[revTPSS] V3MoC4 (vanadium molybdenum carbide) (Imma): density of states within about 0.4 eV of the Fermi level = 0.568 states/eV per atom